DFT results

the gas-phase reaction SO2(OH)⁻ → SO2⁻ + OH was studied in ωB97M-V//ωB97X-D3(BJ) (remark: not checked against measurements), where its 0 K dissociation energy equals 3.24 eV.
Within ωB97M-V//ωB97X-D3(BJ), the gas-phase dissociation SiCl(OSiH3)⁻ → Si(OSiH3)⁻ + Cl (remark: not checked against measurements) is found to have a 0 K dissociation energy of 4.68 eV.
Within ωB97M-V//ωB97X-D3(BJ), the gas-phase dissociation TeO2Cl⁻ → TeOCl⁻ + O (remark: not checked against measurements; a ground state's spin is unsure) is found to have a 0 K dissociation energy of 4.51 eV.
the gas-phase dissociation NHEt⁻ → NEt + H⁻ (parent molecule: ethylaminyl radical) was studied in ωB97M-V//ωB97X-D3(BJ) (remark: not checked against measurements), where its 0 K dissociation energy equals 3.40 eV.
the gas-phase dissociation ZnCl2(AsH3)⁺ (in loosely held pieces) → ZnCl2⁺ + AsH3 was studied in ωB97M-V//ωB97X-D3(BJ) (remark: not checked against measurements; DFT may falsely share the charge between the ion's pieces), where its 0 K dissociation energy equals 2.59 eV.
Within ωB97M-V//ωB97X-D3(BJ), OH⁻ loss from Ba(OH)2⁻ to form Ba(OH) in the gas phase (remark: not checked against measurements) is found to have a 0 K dissociation energy of 3.09 eV.
Within ωB97M-V//ωB97X-D3(BJ), POI⁻(g) → PO(g) + I⁻(g) (remark: not checked against measurements) is found to have a 0 K dissociation energy of 1.05 eV.
the gas-phase dissociation AlHMeCl⁻ → AlHMe + Cl⁻ was studied in ωB97M-V//ωB97X-D3(BJ) (remark: not checked against measurements), where its 0 K dissociation energy equals 2.04 eV.
the gas-phase dissociation YCl2(OEt)⁺ → YCl2 + OEt⁺ (rearranged) was studied in ωB97M-V//ωB97X-D3(BJ) (remark: not checked against measurements), where its 0 K dissociation energy equals 1.80 eV.
Within ωB97M-V//ωB97X-D3(BJ), the gas-phase dissociation MoO(OEt)⁺ → MoO + OEt⁺ (rearranged) (remark: not checked against measurements) is found to have a 0 K dissociation energy of 3.21 eV.
the gas-phase dissociation SnCl2(NCMe)⁺ → SnCl(NCMe)⁺ + Cl (NCMe: acetonitrile) was studied in ωB97M-V//ωB97X-D3(BJ) (remark: not checked against measurements), where its 0 K dissociation energy equals 1.48 eV.
Within ωB97M-V//ωB97X-D3(BJ), the gas-phase dissociation InH3(SMe2)⁺ (in loosely held pieces) → InH2(SMe2) + H⁺ (remark: not checked against measurements; DFT may falsely share the charge between the ion's pieces) is found to have a 0 K dissociation energy of 8.34 eV.
the gas-phase dissociation Al(vinyl)Cl⁺ → AlCl + C2H3⁺ was studied in ωB97M-V//ωB97X-D3(BJ) (remark: not checked against measurements), where its 0 K dissociation energy equals 3.25 eV.
Within ωB97M-V//ωB97X-D3(BJ), gas-phase I atom loss from LuI⁺ to form Lu⁺ (remark: not checked against measurements; includes a large, rough spin-orbit shift) is found to have a 0 K dissociation energy of 2.08 eV.
Within ωB97M-V//ωB97X-D3(BJ), the gas-phase dissociation SnCl2(SMe2)⁻ (in loosely held pieces) → SnCl(SMe2) + Cl⁻ (remark: not checked against measurements) is found to have a 0 K dissociation energy of 1.57 eV.
Within ωB97M-V//ωB97X-D3(BJ), the gas-phase dissociation FeCp(SiH3)(CO)2⁻ → Fe(SiH3)(CO)2 + Cp⁻ (remark: not checked against measurements; the double hybrid and the other functionals disagree; a ground state's spin is unsure) is found to have a 0 K dissociation energy of 2.90 eV.
Within ωB97M-V//ωB97X-D3(BJ), the gas-phase dissociation SnMe3(Me-amd)⁻ (rearranged) → SnMe3⁻ + Me-amd (Me-amd: N,N'-dimethylacetamidinato) (remark: not checked against measurements; the ion is at best metastable) is found to have a 0 K dissociation energy of 1.16 eV.
the CFI + F⁺ dissociation channel of isolated CF2I⁺ was studied in ωB97M-V//ωB97X-D3(BJ) (remark: not checked against measurements), where its 0 K dissociation energy equals 13.56 eV.
Within ωB97M-V//ωB97X-D3(BJ), TaH2F3⁺(g) dissociating from its rearranged geometry to TaH2F2(g) and F⁺(g) (remark: not checked against measurements) is found to have a 0 K dissociation energy of 14.14 eV.
the gas-phase fragmentation of the loose ion–neutral complex TiF4(C2H4)⁻ to F⁻ + TiF3(C2H4) was studied in ωB97M-V//ωB97X-D3(BJ) (remark: not checked against measurements), where its 0 K dissociation energy equals 3.58 eV.
the gas-phase dissociation SbMe2(iPr)⁺ → SbMe2⁺ + iPr was studied in ωB97M-V//ωB97X-D3(BJ) (remark: not checked against measurements), where its 0 K dissociation energy equals 2.04 eV.
Within ωB97M-V//ωB97X-D3(BJ), the gas-phase dissociation CoCp(CO)2⁻ → Co(CO)2⁻ + Cp (remark: not checked against measurements; unsure, as CCSD(T) disagrees; the double hybrid and the other functionals disagree; spin-contaminated; a ground state's spin is unsure) is found to have a 0 K dissociation energy of 3.18 eV.
Within ωB97M-V//ωB97X-D3(BJ), the gas-phase dissociation CHFCl2⁺ → CHCl2 + F⁺ (remark: not checked against measurements) is found to have a 0 K dissociation energy of 10.82 eV.
the gas-phase dissociation OCH2CF3⁺ (rearranged) → CF3⁺ + HCHO (parent molecule: 2,2,2-trifluoroethoxyl radical) was studied in ωB97M-V//ωB97X-D3(BJ) (remark: not checked against measurements), where its 0 K dissociation energy equals 2.02 eV.
Within ωB97M-V//ωB97X-D3(BJ), the gas-phase dissociation TaI2⁺ → TaI⁺ + I (remark: not checked against measurements; includes a large, rough spin-orbit shift) is found to have a 0 K dissociation energy of 3.41 eV.
Within ωB97M-V//ωB97X-D3(BJ), the gas-phase dissociation Rh(hfac)(C2H4)2⁺ → Rh(hfac)(C2H4)⁺ + C2H4 (hfac: hexafluoroacetylacetonato) (remark: not checked against measurements) is found to have a 0 K dissociation energy of 1.78 eV.
the gas-phase dissociation HfPhCl3⁻ → HfCl3 + Ph⁻ was studied in ωB97M-V//ωB97X-D3(BJ) (remark: not checked against measurements), where its 0 K dissociation energy equals 3.71 eV.
cleavage of free RhH(CO)⁺ into RhH and CO with the charge remaining on RhH was studied in ωB97M-V//ωB97X-D3(BJ) (remark: not checked against measurements; unsure, as CCSD(T) disagrees), where its 0 K dissociation energy equals 2.08 eV.
the gas-phase dissociation AlCl2(NH3)⁺ → AlCl2 + NH3⁺ was studied in ωB97M-V//ωB97X-D3(BJ) (remark: not checked against measurements), where its 0 K dissociation energy equals 5.25 eV.
the gas-phase dissociation ZnCl2(CO)⁺ → ZnCl2 + CO⁺ was studied in ωB97M-V//ωB97X-D3(BJ) (remark: not checked against measurements), where its 0 K dissociation energy equals 3.70 eV.
Within ωB97M-V//ωB97X-D3(BJ), the gas-phase dissociation Mo(PhEt)(CO)3⁻ → Mo(PhEt)(CO)2⁻ + CO (PhEt: ethylbenzene) (remark: not checked against measurements) is found to have a 0 K dissociation energy of 1.27 eV.
Within ωB97M-V//ωB97X-D3(BJ), the gas-phase dissociation SnH3(OSiMe3)⁻ → SnH3⁻ + OSiMe3 (remark: not checked against measurements) is found to have a 0 K dissociation energy of 2.30 eV.